Calculations on Zr$_5$PS$_4$ [Immm] with r2SCAN meta-GGA yield an energy of formation of -1.59 eV/atom.